bare, unpassivated (1̄11) surface of the monoclinic polymorph of ZrO₂, Cl atom (bonded to Zr of the surface) of reacted HCl (split into Cl (on Zr) and H (on O)), coverage 0.75 per nm² by r²SCAN+rVV10 (remark: other products may be lower) → adsorbate–substrate bond distance d(Cl–Zr) 2.59 Å, height h above the top non-H atom of the adsorbate-free slab 0.9 Å